Task: estimate the DFT (r2SCAN) result for Rh2Se3 (Pbcn).
Answer: single-crystal elastic constant C44 93.9 GPa, single-crystal elastic constant C55 51.8 GPa and single-crystal elastic constant C66 59.7 GPa

Q: What does r2SCAN+U give for AcCoAsO6 (No. 5)?
A: The number of 4s electrons per arsenic atom in filled states is 0.7, the normalized first moment of the occupied As 4s projected density of states about the VBM is -8.85 eV, the number of 4p electrons per arsenic atom in filled states is 1.1, the normalized first moment of the occupied As 4p projected density of states about the VBM is -5.20 eV, the number of 2p electrons per oxygen atom in filled states is 4.8 and the normalized first moment of the occupied O 2p projected density of states about the VBM is -2.55 eV.

Q: What does r2SCAN+U give for MgCrSF5 (P-1)?
A: The magnetization M is 0.00 μB per atom.

Task: estimate the DFT (r2SCAN) result for BaNb2O3(PO4)2 (No. 166).
Answer: bulk modulus B 86 GPa